According to r2SCAN+rVV10, the reaction Si-C + HBr → Si-Br + H-C of one molecule with one Si-C bond in amorphous organosilicate dielectric (SiCOH) with a CH2 bridge fraction of 0.25 (model composition Si32C16O48H32) (at the saddle point for cleavage of one 1.87 Å bond selected for a low-lying TS, attacked Si coordinated to 2 O and 2 C, departing C to 2 H and 2 Si at 108°, 108° and 120° relative to that bond) (remark: the glass is a bond-switching model) has a Si···C separation of the attacked centre and the leaving atom of 2.57 Å, a separation between the Si under attack and the incoming molecule's Br of 3.32 Å, a distance between the Br of the molecule and the transferred H of 2.41 Å and an internuclear distance r from the migrating H to the leaving-group C of 1.14 Å.

At the r2SCAN+rVV10 level, the reaction Si-CH3 + H2S → Si-SH + CH4 of one molecule with one Si-CH3 bond in organosilicate glass (SiCOH) with one methyl group to three Si (modelled as Si30C10O55H30) (at one 1.84 Å bond picked for a low product, with the attacked Si bonded to 3 O and 1 C, and the leaving C to 3 H and 1 Si at angles of 110°, 111° and 112° to the bond, with the molecule beside it, before it reacts) (remark: the glass is a bond-switching model) shows a Si···C separation of the attacked centre and the leaving atom of 1.84 Å, a separation between the Si under attack and the incoming molecule's S of 6.24 Å, a distance between the S of the molecule and the transferred H of 1.34 Å and an internuclear distance r from the migrating H to the leaving-group C of 4.73 Å.

According to r2SCAN+rVV10, the reaction Si-C + HBr → Si-Br + H-C of one molecule with one Si-C bond in a-SiOC (9 at.% C, H-free, Si42C10O64 supercell) (in the product, for one typical 1.85 Å Si–C bond, with the attacked Si bonded to 3 O and 1 C and the leaving C to 4 Si at 106°, 114° and 122° to the bond) (remark: the glass is a bond-switching model) has a Si···C separation of the attacked centre and the leaving atom of 3.62 Å, a separation between the Si under attack and the incoming molecule's Br of 2.18 Å, a distance between the Br of the molecule and the transferred H of 4.58 Å and an internuclear distance r from the migrating H to the leaving-group C of 1.08 Å.